We ran DFT-r2SCAN on Ba2Co3IrAs4 (space group C222) and found that its mean Co–neighbor distance (4 nearest neighbors) is 2.327 Å.